Simulation summary

As4P3Br3, 2D sheet, uniaxial Δa/a0 = +2.4% at fixed transverse dimensions, with a the shortest lattice vector
functional: PBE
average nearest-neighbor distance ⟨dNN⟩: 2.509 Å
vertical distance between the top and bottom atoms: 4.238 Å
smallest first-neighbour distance of bromine: 2.673 Å
distance from bromine to the furthest atom in its first coordination sphere: 2.838 Å